Simulation summary

We ran PBEsol on rescaled r²SCAN geometries on a free-standing [100] nanowire (d = 0.46 nm) of tetragonal Mo2N [I41/amd, no. 141] (Mo4N2 per period, 6 atoms in total) (remark: run without spin, though it may be magnetic) and found that its density of states at the Fermi level is 1.20 states/(eV atom).

We ran transition-state theory on HSE06-D3(BJ)//r²SCAN+rVV10 on bis(ethylcyclopentadienyl)ruthenium adsorbed on a full inhibitor layer of acetic acid (bound by AcOH + OH* → C2H3O2* + H2O; 4.5 per nm²), less one molecule per cell, on hydroxylated monoclinic ZrO2(-111), with 4.5 bridging OH per nm² (1.33 nm² cell) (remark: not checked against measurements; with estimated vibrations) and found that its Arrhenius Ea for molecular desorption at 250 °C is 1.13 eV, its log10 of the rate constant for non-dissociative desorption in s⁻¹ at 150 °C is 4.7, its log10 of the rate constant for non-dissociative desorption in s⁻¹ at 250 °C is 7.3 and its log10 of the rate constant for non-dissociative desorption in s⁻¹ at 350 °C is 9.1.

We ran HSE06 on r²SCAN geometries on an O atom (bonded to 3 In and 1 Ga at 2.01 to 2.27 Å) in amorphous mixed oxide of indium, gallium and zinc in the atomic proportions 2:1:1 (quenched sample no. 4, free of defects) (remark: such values missed their lab check; a learned potential made the glass; the sign means little, as η is near 1) and found that its ¹⁷O C_Q is -2.02 MHz.

When N(CH3)2 on CoAl(110) with mixed Al/Co termination (surface cell area 0.91 nm²) is calculated with rev-vdW-DF2, the surface work function at 4.4 adsorbates/nm² is 3.30 eV and the mean Bader partial charge summed over each adsorbate, at 4.4 adsorbates per square nanometer is -0.71 e.

When adsorbed Ir(CH2CHCH2)3 on Al/Ir-terminated IrAl(110) is calculated with RPBE//rev-vdW-DF2 (remark: the same calculation in rev-vdW-DF2 missed its lab check), the Ead (negative = bound) is 0.46 eV and the ΔEf (vs. Ir(s), CH4(g), H2(g)) is 12.22 eV.

When gaseous PH(NHMe) (name: hydrido(methylamido)phosphorus) is calculated with ωB97M-V//ωB97X-D3(BJ) (remark: not checked against measurements), the adiabatic EA is 0.65 eV.

We ran ωB97M-V//PBE0-D3(BJ) on the gas-phase reaction In(NHtBu)3 → In(NH2)(NHtBu)2 + Me2C=CH2 (remark: not checked against measurements) and found that its enthalpy change of the reaction at 298 K is 63.2 kJ/mol, its free energy change ΔG for the reaction at 298 K, 1 bar is 4 kJ/mol, its free energy change ΔG for the reaction at 500 K, 1 bar is -38 kJ/mol and its free energy change ΔG for the reaction at 700 K, 1 bar is -81 kJ/mol.

When gaseous C2H6 is calculated with ωB97X-D3(BJ), the permanent electric dipole moment (μ) is 0.00 D.